Relaxed structures from a DFT study of interstitial Si near the interface of Si4O5N2 on Si(001)

They can include metastable forms and reference structures, such as a clean host or a free molecule. Learned potentials proposed many of the starting structures, and made any amorphous part.

A periodic cell (H6N22O54Si155), relaxed in r2SCAN:
237
Lattice="11.5491 0 0 0 11.5491 0 -0.5436 -0.5228 28.8671" pbc="T T T"
O 10.895 7.273 0.178
O 3.29 11.341 0.322
O 0.381 11.368 0.299
Si 10.287 11.425 0.504
Si 9.284 3.842 0.578
O 5.14 6.022 0.604
Si 4.927 11.24 0.646
Si 2.189 3.57 0.678
Si 4.551 7.528 0.667
Si 5.196 3.287 0.847
Si 9.448 7.445 1.01
Si 2.25 7.599 1.01
Si 1.831 11.368 1.118
Si 9.54 1.797 1.813
O 5.518 8.07 1.863
Si 1.765 5.543 2.02
Si 9.529 9.587 1.95
Si 5.469 1.456 2.144
Si 5.458 5.243 2.053
Si 1.817 1.841 2.236
Si 9.353 5.519 2.235
Si 5.501 9.663 2.304
Si 1.795 9.437 2.369
Si 7.564 1.744 3.259
Si 11.331 1.886 3.406
Si 7.369 5.628 3.42
Si 11.379 5.581 3.424
Si 7.594 9.674 3.379
Si 3.62 5.581 3.499
Si 11.315 9.479 3.502
Si 3.674 1.75 3.626
Si 3.651 9.587 3.742
Si 7.47 3.675 4.729
Si 7.473 7.638 4.693
Si 11.337 -0.072 4.766
Si 7.558 -0.039 4.802
Si 11.327 7.525 4.801
Si 3.666 3.714 4.907
Si 11.352 3.731 4.855
Si 3.663 7.533 4.863
Si 3.604 -0.07 5.037
Si 9.379 7.57 6.121
Si 1.634 -0.073 6.24
Si 5.623 -0.076 6.186
Si 9.452 -0.065 6.17
Si 1.716 3.719 6.232
Si 5.611 3.713 6.199
Si 9.386 3.74 6.153
Si 1.703 7.567 6.175
Si 5.608 7.59 6.159
Si 5.615 5.67 7.531
Si 9.385 5.673 7.527
Si 1.676 9.517 7.512
Si 5.573 9.531 7.496
Si 9.415 9.525 7.478
Si 1.691 1.819 7.603
Si 5.587 1.809 7.564
Si 9.424 1.833 7.55
Si 1.712 5.668 7.569
Si 3.624 9.551 8.83
Si 7.486 9.561 8.836
Si 3.651 1.802 8.903
Si 7.496 1.816 8.903
Si 11.329 1.829 8.943
Si 3.669 5.686 8.899
Si 7.494 5.688 8.928
Si 11.318 5.684 8.911
Si 11.323 9.537 8.872
Si 3.659 3.73 10.241
Si 7.481 3.731 10.242
Si 3.634 7.666 10.218
Si 7.471 7.68 10.206
Si 11.336 7.651 10.245
Si 3.635 -0.124 10.254
Si 7.468 -0.106 10.258
Si 11.333 -0.115 10.286
Si 11.336 3.75 10.274
Si 9.384 7.728 11.541
Si 1.736 -0.123 11.642
Si 5.539 -0.101 11.637
Si 9.383 -0.1 11.616
Si 1.74 3.73 11.605
Si 5.572 3.743 11.612
Si 9.39 3.708 11.584
Si 1.723 7.644 11.609
Si 5.556 7.749 11.572
Si 9.374 5.74 12.711
Si 5.533 5.781 12.79
Si 1.743 5.681 12.905
Si 1.723 1.805 12.996
Si 5.538 1.809 13.004
Si 9.371 1.796 12.995
Si 9.377 9.581 13.033
Si 1.764 9.534 13.062
Si 5.584 9.596 13.103
Si 11.238 5.633 14.048
Si 7.484 5.824 14.026
Si 3.706 5.762 14.242
Si -0.232 1.73 14.316
Si -0.225 9.548 14.345
Si 7.448 1.76 14.386
Si 3.629 1.876 14.402
Si 3.677 9.563 14.518
Si 7.519 9.651 14.527
Si 7.277 3.905 15.278
Si 11.12 3.746 15.441
Si -0.216 7.5 15.44
Si 7.52 7.562 15.614
Si 3.604 3.889 15.659
Si -0.229 -0.142 15.808
Si 3.678 0.006 15.847
Si 3.749 7.56 15.823
Si 7.585 0.007 16.075
Si 1.543 4.7 16.401
Si 9.056 3.855 16.698
Si 5.582 4.449 16.817
Si 1.643 7.058 16.756
Si 9.495 7.067 16.793
Si 5.759 6.802 16.952
Si 1.687 0.208 17.096
H 1.484 1.75 17.168
Si 5.54 -0.017 17.334
N 9.365 5.391 17.408
Si 9.652 -0.066 17.512
O 8.309 2.735 17.737
Si 0.8 3.347 18.059
O 1.378 7.759 18.224
O 5.332 10.091 18.17
O 6.053 3.922 18.342
N 9.848 7.566 18.434
O 9.504 10.134 18.409
N 5.643 1.32 18.509
O 6.293 6.94 18.506
O 10.216 1.013 18.632
Si 6.923 2.57 18.611
O 2.245 3.421 18.916
Si 9.767 5.938 18.959
Si 9.432 8.871 19.422
Si 1.872 -0.129 19.466
O -0.36 5.359 19.518
O 3.429 8.604 19.544
Si 4.447 9.875 19.541
N 3.588 -0.17 19.679
Si 1.823 8.284 19.686
Si 4.587 1.238 19.926
Si 7.169 6.994 19.875
N 7.842 8.588 19.999
Si 10.892 1.252 20.107
O 7.481 2.261 20.096
N 8.523 5.857 20.116
N 1.203 9.899 20.087
N 1.089 1.328 20.186
Si 2.007 2.859 20.412
O 1.398 7.011 20.694
O 10.395 8.954 20.778
O 5.466 9.634 20.77
O 7.662 11.161 20.752
N 3.548 2.336 20.901
Si 0.478 5.621 20.898
H 6.18 6.757 20.926
O 10.582 -0.089 20.964
O 10.215 2.463 20.95
Si 7.068 9.68 21.041
Si 7.177 1.097 21.212
O 1.327 4.2 21.187
Si -0.091 10.128 21.216
N 5.517 1.029 21.408
Si 9.019 5.599 21.739
N 10.748 5.836 22.06
O 8.628 4.108 22.231
H 3.278 0.145 22.302
Si 4.07 1.375 22.264
Si 9.302 2.644 22.294
O 8.101 1.561 22.45
O 8.089 6.643 22.56
O 7.341 9.224 22.586
O 0.567 10.321 22.7
Si 7.23 7.779 23.318
O 5.635 7.416 23.374
O 10.203 2.474 23.612
Si 10.948 6.136 23.747
O 4.027 1.948 23.779
H 1.248 4.71 23.758
O 10.782 7.722 24.09
Si 0.989 10.855 24.201
H 7.059 4.359 24.341
N 0.854 5.446 24.332
O 3.218 8.076 24.356
O 2.477 -0.089 24.466
O 9.637 5.502 24.48
O 0.018 0.517 24.633
Si 4.701 7.495 24.697
N 7.831 7.721 24.924
Si 3.569 0.973 25.032
Si 10.48 1.652 24.969
N 7.096 4.926 25.177
N 0.863 9.452 25.163
Si 8.372 6.056 25.332
O 4.59 6.006 25.374
Si 10.889 8.728 25.365
O 9.779 9.896 25.446
O 4.885 0.177 25.511
O 9.185 0.91 25.599
Si 2.192 8.482 25.571
N 5.375 8.595 25.836
O 10.999 2.746 26.024
Si 1.345 5.531 25.985
Si 7.057 8.807 26.039
N 7.268 10.53 26.042
O 3.019 1.909 26.225
Si 5.719 5.123 26.173
O 1.812 7.056 26.244
Si 8.892 11.004 26.248
O 2.47 4.444 26.403
Si 5.941 -0.12 26.714
O 10.863 7.889 26.74
O 2.961 9.365 26.675
N 5.087 3.652 26.805
N -0.001 5.238 27.026
N 8.856 6.125 26.958
Si 3.395 3.277 27.051
Si 4.456 9.079 27.192
O 6.482 1.276 27.337
Si -0.395 3.601 27.376
O 6.279 6.017 27.42
Si 10.443 6.485 27.443
O 7.455 8.359 27.556
O 9.216 11.021 27.839
Si 6.073 2.741 27.942
N 5.113 10.497 27.93
Si 7.612 6.773 27.956
O 0.731 2.823 28.218
O 4.371 7.86 28.229
O 9.897 3.598 28.358
O 7.433 3.443 28.463
H 1.188 7.328 28.523
N 3.188 3.008 28.767

A periodic cell (H6N22O54Si155, charge +2), relaxed in r2SCAN:
237
Lattice="11.5491 0 0 0 11.5491 0 -0.5436 -0.5228 28.8671" pbc="T T T"
O 10.908 7.285 0.178
O 0.389 11.333 0.287
O 3.301 11.308 0.317
Si 10.296 11.417 0.485
Si 2.189 3.539 0.643
Si 9.293 3.84 0.581
O 5.156 6.002 0.587
Si 4.567 7.508 0.649
Si 4.939 11.226 0.636
Si 5.202 3.267 0.829
Si 9.457 7.432 1.009
Si 2.263 7.565 1
Si 1.839 11.332 1.106
Si 9.548 1.777 1.805
O 5.534 8.045 1.847
Si 9.531 9.573 1.94
Si 5.463 5.217 2.035
Si 1.768 5.503 2.001
Si 5.474 1.436 2.134
Si 1.82 1.807 2.217
Si 9.354 5.504 2.237
Si 5.512 9.636 2.291
Si 1.8 9.401 2.36
Si 7.57 1.701 3.253
Si 11.337 1.84 3.402
Si 11.386 5.536 3.416
Si 7.368 5.587 3.417
Si 7.6 9.634 3.375
Si 3.621 5.531 3.482
Si 11.317 9.437 3.492
Si 3.677 1.703 3.616
Si 3.66 9.54 3.73
Si 7.474 3.627 4.723
Si 7.474 7.592 4.686
Si 7.56 -0.087 4.802
Si 3.663 7.479 4.845
Si 11.33 7.477 4.789
Si 11.338 11.426 4.767
Si 3.671 3.664 4.899
Si 11.355 3.682 4.85
Si 3.612 11.426 5.034
Si 5.605 7.521 6.144
Si 9.381 7.504 6.11
Si 5.616 3.647 6.195
Si 1.721 3.658 6.225
Si 9.387 3.677 6.151
Si 1.707 7.506 6.162
Si 1.639 11.411 6.236
Si 5.631 11.401 6.194
Si 9.45 11.417 6.177
Si 5.617 5.604 7.525
Si 9.385 5.61 7.523
Si 1.677 9.445 7.507
Si 5.571 9.44 7.497
Si 9.41 9.444 7.48
Si 5.596 1.74 7.567
Si 1.696 1.754 7.597
Si 9.42 1.767 7.555
Si 1.715 5.607 7.559
Si 7.481 9.431 8.846
Si 3.621 9.463 8.832
Si 3.656 1.724 8.898
Si 7.497 1.73 8.925
Si 11.332 1.749 8.936
Si 3.671 5.613 8.891
Si 7.494 5.61 8.929
Si 11.321 5.612 8.902
Si 11.323 9.45 8.868
Si 3.664 3.654 10.229
Si 3.632 7.578 10.229
Si 3.64 11.341 10.244
Si 7.454 11.315 10.24
Si 7.478 3.665 10.252
Si 11.337 3.674 10.26
Si 7.475 7.56 10.266
Si 11.338 7.564 10.253
Si 11.33 11.346 10.272
Si 1.743 3.636 11.583
Si 9.4 3.616 11.58
Si 5.559 3.674 11.622
Si 1.72 7.547 11.624
Si 5.53 7.646 11.617
Si 9.416 7.592 11.6
Si 1.738 11.327 11.622
Si 5.538 11.337 11.636
Si 9.368 11.29 11.582
Si 9.42 5.6 12.802
Si 9.302 1.65 12.9
Si 1.738 5.565 12.912
Si 5.484 5.682 12.863
Si 1.714 1.71 12.963
Si 5.556 1.717 12.968
Si 1.788 9.445 13.061
Si 5.588 9.506 13.138
Si 9.411 9.461 13.072
Si 7.475 5.767 14.036
Si 11.24 1.52 14.168
Si -0.238 5.457 14.161
Si 3.649 1.766 14.338
Si 3.619 5.677 14.335
Si 7.446 1.709 14.379
Si -0.159 9.396 14.379
Si 7.54 9.602 14.545
Si 3.667 9.466 14.555
Si 7.217 3.862 15.283
Si 10.942 3.43 15.389
Si -0.118 7.339 15.528
Si 7.528 7.51 15.614
Si 3.584 3.722 15.67
Si -0.205 -0.234 15.789
Si 3.717 -0.05 15.841
Si 3.715 7.476 15.926
Si 7.619 -0.012 16.073
Si 1.368 3.425 16.49
Si 8.987 3.846 16.706
Si 9.521 7.056 16.781
Si 5.544 4.419 16.853
Si 1.716 0.195 17.046
Si 5.776 6.773 16.976
H 1.579 1.902 17.147
Si 1.644 7.171 17.083
Si 5.582 -0.001 17.332
N 9.469 5.354 17.408
Si 9.705 -0.016 17.493
O 8.321 2.743 17.772
Si 1.306 5.02 18.12
O 1.312 8.31 18.229
O 5.354 10.136 18.199
O 6.064 3.952 18.374
N 9.883 7.593 18.433
O 9.551 10.219 18.44
O 10.336 1.144 18.528
N 5.673 1.366 18.473
O 6.378 6.927 18.5
Si 6.933 2.597 18.63
Si 9.821 5.965 18.941
O 2.334 4.221 19.108
Si 1.903 0.088 19.449
O -0.126 5.398 19.395
Si 9.468 8.933 19.422
N 3.61 -0.041 19.639
O 3.435 8.73 19.62
Si 4.469 9.985 19.574
Si 1.82 8.557 19.749
Si 4.62 1.349 19.884
Si 7.235 7.019 19.878
Si 10.931 1.436 20.036
N 1.127 1.668 19.978
N 7.882 8.628 20.003
O 7.48 2.306 20.112
N 8.616 5.869 20.114
N 1.249 10.161 20.172
Si 2.066 3.158 20.348
O 1.391 7.173 20.631
O 7.667 -0.329 20.77
N 3.591 2.52 20.774
O 10.445 9.112 20.754
O 5.491 9.72 20.789
O 10.659 0.126 20.933
O 10.205 2.626 20.865
H 6.241 6.747 20.912
Si 0.551 5.766 20.97
Si 7.095 9.727 21.056
Si 7.167 1.151 21.237
Si -0.09 10.312 21.246
O 1.334 4.339 21.314
N 5.491 1.119 21.39
Si 9.048 5.65 21.764
N 10.771 5.941 22.027
H 3.103 0.398 22.171
Si 4.029 1.533 22.2
Si 9.336 2.697 22.273
O 8.668 4.165 22.262
O 8.126 1.624 22.44
O 8.105 6.716 22.511
O 7.37 9.269 22.59
O 0.493 10.446 22.747
Si 7.247 7.823 23.325
O 5.658 7.452 23.355
O 10.285 2.45 23.541
O 4.041 2.017 23.738
H 1.135 4.629 23.809
Si 10.975 6.193 23.755
O 10.828 7.769 24.091
Si 1.012 10.923 24.245
H 7.09 4.366 24.332
N 0.87 5.468 24.312
O 3.243 8.1 24.335
O 2.527 -0.054 24.4
O 9.639 5.549 24.42
O 0.09 0.593 24.742
Si 4.723 7.512 24.686
N 7.857 7.745 24.916
Si 3.602 1.016 24.994
Si 10.491 1.695 24.966
N 7.118 4.945 25.159
N 0.896 9.495 25.161
O 4.614 6.018 25.347
Si 8.389 6.078 25.325
Si 10.92 8.775 25.376
O 9.806 9.937 25.426
O 4.916 0.222 25.478
O 9.185 0.937 25.549
Si 2.221 8.51 25.552
N 5.399 8.603 25.829
O 10.929 2.843 25.994
Si 1.362 5.554 25.98
Si 7.078 8.824 26.042
N 7.285 10.544 26.028
O 3.028 1.941 26.179
Si 5.737 5.134 26.157
O 1.817 7.084 26.207
Si 8.904 11.036 26.228
O 2.488 4.468 26.391
Si 5.953 -0.105 26.697
O 10.879 7.927 26.742
O 2.989 9.381 26.661
N 5.104 3.664 26.793
N 8.885 6.143 26.941
Si 3.409 3.291 27.034
N 0.021 5.269 27.025
Si 4.477 9.08 27.187
O 6.502 1.285 27.321
Si -0.395 3.636 27.376
O 6.301 6.029 27.4
Si 10.466 6.516 27.442
O 7.48 8.368 27.553
O 9.237 -0.492 27.816
Si 6.09 2.747 27.931
Si 7.633 6.778 27.947
N 5.128 10.505 27.914
O 0.74 2.817 28.168
O 4.379 7.857 28.218
O 9.927 3.634 28.393
O 7.454 3.443 28.451
H 1.206 7.297 28.512
N 3.195 2.989 28.743

A periodic cell (H6N22O54Si155, charge +1, net moment 1 μB), relaxed in r2SCAN:
237
Lattice="11.5491 0 0 0 11.5491 0 -0.5436 -0.5228 28.8671" pbc="T T T"
O 10.906 7.288 0.178
O 0.386 11.333 0.282
O 3.299 11.309 0.313
Si 10.293 11.419 0.482
Si 2.188 3.54 0.634
Si 9.291 3.842 0.583
O 5.153 6.004 0.585
Si 4.565 7.51 0.648
Si 4.938 11.228 0.633
Si 5.202 3.27 0.825
Si 9.455 7.435 1.009
Si 2.261 7.568 0.999
Si 1.837 11.333 1.102
Si 9.546 1.778 1.804
O 5.535 8.049 1.842
Si 9.529 9.576 1.941
Si 5.461 5.219 2.035
Si 1.765 5.504 1.996
Si 5.473 1.439 2.129
Si 1.818 1.81 2.21
Si 9.349 5.507 2.238
Si 5.511 9.64 2.29
Si 1.798 9.404 2.359
Si 7.568 1.704 3.252
Si 11.337 1.842 3.398
Si 11.384 5.538 3.413
Si 7.364 5.591 3.419
Si 7.597 9.638 3.377
Si 3.618 5.533 3.48
Si 11.316 9.44 3.492
Si 3.673 1.707 3.61
Si 3.659 9.543 3.729
Si 7.472 3.629 4.724
Si 7.472 7.596 4.689
Si 7.558 -0.082 4.803
Si 11.355 3.684 4.847
Si 3.662 7.482 4.845
Si 11.329 7.48 4.789
Si 11.337 11.43 4.766
Si 3.668 3.665 4.896
Si 3.609 11.432 5.03
Si 9.389 3.678 6.149
Si 5.602 7.525 6.147
Si 9.381 7.507 6.112
Si 5.612 3.649 6.194
Si 1.72 3.66 6.223
Si 1.706 7.509 6.164
Si 1.639 11.416 6.236
Si 5.626 11.408 6.193
Si 9.45 11.422 6.176
Si 5.615 5.604 7.524
Si 9.388 5.609 7.522
Si 5.567 9.449 7.495
Si 9.41 9.45 7.48
Si 1.676 9.45 7.507
Si 5.592 1.746 7.569
Si 1.694 1.758 7.599
Si 9.421 1.772 7.557
Si 1.714 5.608 7.56
Si 7.478 9.443 8.842
Si 3.619 9.47 8.834
Si 3.653 1.729 8.903
Si 7.496 1.737 8.924
Si 11.332 1.754 8.941
Si 3.67 5.614 8.893
Si 7.495 5.606 8.923
Si 11.323 5.612 8.905
Si 11.323 9.455 8.87
Si 3.66 3.658 10.237
Si 3.629 7.581 10.227
Si 7.473 7.563 10.243
Si 7.456 11.326 10.241
Si 7.478 3.666 10.259
Si 11.339 3.677 10.269
Si 11.339 7.568 10.252
Si 3.636 11.346 10.251
Si 11.333 11.351 10.278
Si 5.54 -0.202 11.636
Si 1.742 3.639 11.599
Si 9.401 3.619 11.589
Si 5.558 3.676 11.629
Si 1.72 7.553 11.628
Si 5.538 7.641 11.599
Si 9.403 7.596 11.578
Si 1.738 11.332 11.636
Si 9.369 11.302 11.586
Si 9.413 5.618 12.79
Si 9.322 1.655 12.92
Si 1.73 5.576 12.921
Si 5.473 5.691 12.863
Si 1.716 1.713 12.983
Si 5.545 1.721 12.983
Si 1.789 9.446 13.071
Si 5.597 9.498 13.112
Si 9.41 9.457 13.054
Si 7.47 5.769 14.028
Si 11.252 1.527 14.209
Si -0.26 5.47 14.156
Si 3.616 5.682 14.344
Si 7.448 1.714 14.376
Si 3.645 1.765 14.373
Si -0.176 9.399 14.375
Si 3.697 9.471 14.539
Si 7.542 9.601 14.529
Si 7.218 3.867 15.282
Si 10.969 3.47 15.393
Si -0.118 7.348 15.53
Si 7.524 7.511 15.607
Si 3.551 3.74 15.682
Si -0.168 -0.257 15.798
Si 3.721 -0.078 15.844
Si 3.713 7.496 15.924
Si 7.63 -0.015 16.064
Si 1.358 3.389 16.567
Si 9.001 3.85 16.693
Si 5.532 4.414 16.843
Si 9.518 7.059 16.777
Si 5.771 6.77 16.968
Si 1.761 -0.188 17.073
Si 1.648 7.192 17.095
Si 5.589 -0.018 17.322
H 1.509 2.078 17.303
N 9.458 5.362 17.407
Si 9.725 -0.023 17.477
O 8.323 2.745 17.758
Si 1.354 5.045 18.093
O 5.373 10.124 18.204
O 1.28 8.275 18.28
O 6.062 3.946 18.364
N 9.87 7.598 18.43
O 9.546 10.225 18.442
O 10.329 1.143 18.518
N 5.682 1.355 18.463
O 6.378 6.925 18.493
Si 6.936 2.594 18.614
Si 9.826 5.969 18.937
O 2.356 4.261 19.125
Si 1.909 0.05 19.415
O -0.137 5.418 19.405
Si 9.468 8.937 19.418
N 3.62 -0.052 19.642
O 3.441 8.716 19.621
Si 4.471 9.975 19.568
Si 1.825 8.542 19.779
Si 4.621 1.34 19.868
Si 7.237 7.019 19.866
Si 10.946 1.43 20.014
N 1.138 1.653 19.957
N 7.882 8.627 20.002
O 7.486 2.304 20.099
N 8.617 5.872 20.112
N 1.27 10.141 20.224
Si 2.065 3.151 20.322
O 1.407 7.159 20.674
O 7.666 -0.334 20.771
N 3.592 2.515 20.758
O 10.438 9.114 20.758
O 5.489 9.712 20.792
O 10.668 0.124 20.918
O 10.218 2.618 20.855
H 6.248 6.748 20.908
Si 0.55 5.753 20.964
Si 7.093 9.723 21.051
Si 7.169 1.152 21.222
O 1.317 4.314 21.309
Si -0.09 10.31 21.251
N 5.495 1.123 21.382
Si 9.051 5.644 21.755
N 10.772 5.935 22.032
H 3.108 0.394 22.168
Si 4.028 1.533 22.181
Si 9.347 2.688 22.256
O 8.68 4.157 22.259
O 8.132 1.621 22.427
O 8.106 6.698 22.524
O 7.372 9.262 22.588
O 0.449 10.46 22.772
Si 7.249 7.816 23.317
O 5.658 7.447 23.356
O 10.289 2.435 23.533
O 4.04 2.016 23.725
H 1.168 4.653 23.79
Si 10.976 6.188 23.75
O 10.826 7.765 24.095
H 7.092 4.368 24.331
N 0.872 5.468 24.314
O 3.241 8.099 24.336
Si 1.001 10.93 24.252
O 2.52 -0.053 24.398
O 9.647 5.545 24.434
Si 4.722 7.512 24.683
O 0.094 0.6 24.782
N 7.856 7.743 24.915
Si 3.6 1.019 24.979
Si 10.484 1.698 24.965
N 7.121 4.945 25.159
N 0.894 9.497 25.166
O 4.614 6.018 25.348
Si 8.392 6.078 25.323
Si 10.919 8.774 25.374
O 9.804 9.935 25.426
O 4.912 0.222 25.472
O 9.177 0.936 25.544
Si 2.219 8.511 25.552
N 5.397 8.603 25.827
O 10.9 2.854 25.996
Si 1.362 5.556 25.978
Si 7.077 8.823 26.037
N 7.281 10.544 26.025
O 3.031 1.945 26.169
Si 5.739 5.135 26.155
O 1.817 7.085 26.21
Si 8.901 11.036 26.224
O 2.489 4.472 26.391
Si 5.948 -0.105 26.69
O 10.877 7.931 26.745
O 2.989 9.382 26.66
N 5.105 3.666 26.79
N 8.884 6.144 26.942
Si 3.41 3.292 27.027
N 0.021 5.274 27.025
Si 4.477 9.081 27.184
O 6.497 1.285 27.316
Si -0.4 3.642 27.375
O 6.3 6.029 27.4
Si 10.465 6.519 27.442
O 7.477 8.37 27.55
O 9.233 -0.49 27.813
Si 6.091 2.748 27.927
Si 7.632 6.781 27.946
N 5.127 10.506 27.91
O 0.743 2.819 28.154
O 4.378 7.857 28.215
O 7.461 3.439 28.441
O 9.936 3.645 28.409
H 1.205 7.3 28.511
N 3.196 2.988 28.736

A periodic cell (H6N22O54Si155, charge +2), relaxed in r2SCAN:
237
Lattice="11.5491 0 0 0 11.5491 0 -0.5436 -0.5228 28.8671" pbc="T T T"
O 10.926 7.27 0.166
O 0.417 11.346 0.298
O 3.325 11.322 0.32
Si 10.324 11.403 0.508
Si 9.312 3.826 0.551
O 5.17 6.015 0.585
Si 4.965 11.248 0.625
Si 2.213 3.549 0.669
Si 4.592 7.525 0.652
Si 5.206 3.27 0.824
Si 9.483 7.435 1.008
Si 2.291 7.58 1.005
Si 1.868 11.346 1.117
Si 9.579 1.78 1.803
O 5.567 8.059 1.845
Si 5.491 5.225 2.028
Si 1.814 5.523 2.02
Si 9.574 9.568 1.959
Si 5.505 1.448 2.135
Si 1.859 1.817 2.237
Si 9.405 5.497 2.217
Si 5.554 9.654 2.28
Si 1.839 9.415 2.37
Si 7.604 1.715 3.253
Si 11.37 1.854 3.402
Si 7.412 5.593 3.401
Si 11.425 5.553 3.418
Si 7.637 9.645 3.38
Si 3.671 5.557 3.497
Si 11.361 9.448 3.506
Si 3.719 1.719 3.629
Si 3.708 9.562 3.731
Si 7.515 3.643 4.722
Si 7.519 7.601 4.686
Si 7.603 -0.071 4.805
Si 11.398 3.698 4.848
Si 11.375 7.492 4.801
Si 11.381 11.444 4.769
Si 3.719 3.684 4.905
Si 3.719 7.509 4.862
Si 3.66 11.442 5.044
Si 9.433 3.699 6.146
Si 9.425 7.529 6.12
Si 9.496 -0.108 6.177
Si 1.765 3.681 6.222
Si 5.664 3.672 6.202
Si 1.755 7.531 6.171
Si 5.663 7.553 6.167
Si 1.683 11.435 6.239
Si 5.679 11.426 6.205
Si 5.669 5.627 7.537
Si 9.437 5.627 7.521
Si 1.726 9.474 7.515
Si 5.639 9.482 7.529
Si 9.463 9.477 7.489
Si 1.743 1.781 7.596
Si 5.646 1.767 7.575
Si 9.474 1.794 7.552
Si 1.763 5.627 7.561
Si 3.669 9.501 8.842
Si -0.166 1.784 8.938
Si 3.7 1.758 8.9
Si 7.557 1.765 8.922
Si 3.716 5.637 8.895
Si 7.555 5.631 8.931
Si 11.371 5.634 8.904
Si 7.558 9.494 8.886
Si 11.375 9.487 8.88
Si 3.707 3.682 10.239
Si -0.156 7.59 10.247
Si 3.681 7.606 10.224
Si -0.159 -0.157 10.285
Si 3.679 -0.165 10.255
Si 7.544 -0.154 10.292
Si -0.158 3.701 10.273
Si 7.541 3.684 10.259
Si 7.556 7.588 10.253
Si 5.584 -0.158 11.629
Si 1.791 3.675 11.607
Si 5.616 3.69 11.612
Si 9.456 3.655 11.599
Si 1.767 7.579 11.621
Si 9.485 7.62 11.604
Si 5.605 7.659 11.572
Si 1.78 -0.164 11.654
Si 9.474 -0.148 11.656
Si 9.494 5.629 12.817
Si 5.571 5.704 12.826
Si 1.79 5.611 12.924
Si 1.76 1.766 13.02
Si 5.582 1.754 12.99
Si 9.442 1.766 13.03
Si 1.811 9.479 13.053
Si 5.65 9.521 13.063
Si 9.463 9.51 13.054
Si 7.541 5.788 14.033
Si -0.179 5.489 14.194
Si 3.721 5.698 14.279
Si -0.172 1.736 14.394
Si 7.489 1.719 14.368
Si 3.68 1.82 14.4
Si -0.142 9.46 14.387
Si 3.744 9.444 14.457
Si 7.57 9.61 14.49
Si 7.337 3.858 15.254
Si -0.134 7.397 15.506
Si 7.559 7.552 15.594
Si 3.819 -0.124 15.742
Si 3.68 3.818 15.717
Si -0.222 -0.173 15.83
Si -0.257 3.639 15.797
Si 3.792 7.499 15.848
Si 7.61 -0.039 16.03
Si 9.052 3.862 16.731
Si 5.666 4.462 16.797
Si 9.504 7.079 16.796
Si 1.768 4.539 16.892
Si 1.717 7.004 16.865
Si 1.81 -0.04 16.961
Si 5.814 6.811 16.956
H 2.145 1.525 17.118
Si 5.598 -0.067 17.31
N 9.28 5.416 17.409
Si 9.594 -0.097 17.502
Si 0.641 2.177 17.734
O 8.306 2.757 17.768
O 1.379 7.876 18.212
O 5.361 10.091 18.21
O 6.042 3.938 18.345
N 5.643 1.327 18.419
O 1.728 3.499 18.406
N 9.796 7.589 18.448
O 9.471 10.142 18.44
O 6.283 6.975 18.522
Si 6.906 2.586 18.602
O 10.006 1.008 18.694
Si 9.678 5.962 18.958
Si 1.856 -0.18 19.315
O 11.116 5.383 19.459
Si 9.386 8.883 19.45
N 3.548 -0.137 19.602
O 3.421 8.639 19.577
Si 4.446 9.902 19.561
N 0.933 1.507 19.696
Si 1.817 8.34 19.689
Si 4.533 1.29 19.772
Si 7.125 7.033 19.915
N 7.8 8.635 20.044
Si 10.736 1.258 20.121
O 7.402 2.294 20.104
Si 1.911 3.038 20.052
N 8.467 5.884 20.134
N 1.173 9.95 20.052
N 3.438 2.489 20.528
O 1.342 7.076 20.656
O 7.557 -0.311 20.814
Si 0.405 5.704 20.818
O 10.374 9.012 20.788
O 5.42 9.701 20.823
O 1.35 4.306 20.908
H 6.116 6.802 20.947
O 10.127 2.482 20.964
O 10.691 -0.02 21.062
Si 7.027 9.728 21.098
Si 7.035 1.173 21.241
Si -0.072 10.128 21.246
N 5.342 1.158 21.319
Si 8.995 5.639 21.755
N 10.741 5.849 22.034
H 2.849 0.529 22.058
Si 3.867 1.587 22.083
O 8.587 4.155 22.249
Si 9.208 2.677 22.334
O 7.954 1.649 22.478
O 8.095 6.723 22.537
O 7.322 9.28 22.629
O 0.639 10.27 22.687
Si 7.229 7.82 23.345
O 5.644 7.434 23.37
O 3.947 2.026 23.636
O 10.149 2.458 23.604
Si 10.965 6.159 23.736
H 1.104 4.576 23.834
O 10.834 7.746 24.065
Si 1.041 10.859 24.188
H 7.067 4.377 24.334
N 0.863 5.44 24.305
O 3.232 8.096 24.343
O 2.542 -0.082 24.369
O 9.632 5.538 24.437
O 0.06 0.537 24.539
Si 4.711 7.512 24.698
Si 3.6 1.025 24.935
N 7.847 7.743 24.932
Si 10.517 1.648 24.959
N 7.105 4.949 25.165
N 0.889 9.48 25.167
Si 8.381 6.075 25.332
O 4.945 0.273 25.415
O 4.601 6.025 25.372
Si 10.916 8.743 25.359
O 9.802 9.905 25.427
O 9.248 0.909 25.627
Si 2.21 8.49 25.565
N 5.39 8.619 25.825
O -0.458 2.754 25.968
Si 1.353 5.531 25.971
N 7.29 10.548 26.025
O 3.038 1.942 26.134
Si 7.07 8.828 26.05
Si 5.731 5.14 26.17
O 1.81 7.059 26.206
Si 8.918 11 26.257
O 2.479 4.449 26.387
Si 5.956 -0.081 26.661
O 10.883 7.886 26.718
O 2.972 9.366 26.673
N 5.102 3.664 26.791
Si 3.411 3.279 27.022
N 0.01 5.231 27.011
N 8.874 6.136 26.95
Si 4.472 9.099 27.184
O 6.516 1.302 27.296
Si -0.374 3.588 27.351
O 6.299 6.033 27.411
Si 10.464 6.485 27.433
O 7.469 8.373 27.562
O 9.242 10.983 27.844
Si 6.088 2.749 27.929
N 5.117 10.542 27.88
Si 7.632 6.784 27.958
O 0.725 2.815 28.229
O 4.405 7.885 28.227
O 9.869 3.541 28.262
O 7.425 3.46 28.494
H 1.221 7.3 28.519
N 3.199 2.978 28.731
